{"formula": "trigonal AlCrF6", "sg": "P-31c, no. 163", "case": "neutral F vacancy, supercell size: 48 atoms", "xc": "optB88-vdW", "net spin moment of the cell [μB]": 19, "largest spin moment on one atom [μB]": 3.595}
{"formula": "tetragonal GaCo2Sc3", "sg": "P4/mmm, no. 123", "case": "neutral Sc antisite on the Ga site, supercell size: 24 atoms", "xc": "HSEsol", "remark": "doubtful", "net spin moment of the cell [μB]": 5.333}